Calculated properties

AlCdSbPo (No. 160); r2SCAN+rVV10; electron effective mass in the ab plane: 0.056 mₑ; conduction-band effective mass along c: 0.057 mₑ
C4H18N2O9P2Zn (P-1); r2SCAN+rVV10; shear modulus μ: 10.5 GPa; elastic modulus: 28.0 GPa; Poisson's ratio (μ): 0.34; crystal density: 1.98 g/cc; bulk modulus: 27.9 GPa; universal anisotropy index A^U: 1.6
Nb4SrO8 (No. 8); HSE06; calculated band gap Eg: 0.00 eV
Cm5O4(SeO3)2Br3 (No. 12); r²SCAN; largest magnetic moment from the spin density integrated over an atomic sphere: 6.46 Bohr magnetons